{"compound": "SrRhGeSi2", "space_group": "I4mm", "method": "PET-OMat-S (machine-learned potential)", "lowest ω_opt(Γ) (< 0 if imaginary) [cm^-1]": 114.3}
{"compound": "CuInSiS4", "space_group": "I-4", "system": "same cell size and shape as CuInSiSe4", "method": "DFT-PBEsol", "lowest ω_opt(Γ) (< 0 if imaginary) [cm^-1]": 77.55}
{"compound": "K2HgTe", "space_group": "Fm-3m", "method": "DFT-PBEsol", "lowest ω_opt(Γ) (< 0 if imaginary) [cm^-1]": 39.07, "direction-averaged optical dielectric constant": 7.029, "isotropically averaged refractive index n(λ → ∞)": 2.651, "birefringence (ne − no)": 0.000}
{"compound": "Ga2BP3", "space_group": "Cmc2_1", "system": "+1.5% axial strain along [010] at fixed cross-section", "method": "DFT-r2SCAN", "lowest ω_opt(Γ) (< 0 if imaginary) [cm^-1]": 102.9, "direction-averaged optical dielectric constant": 9.778, "isotropically averaged refractive index n(λ → ∞)": 3.127}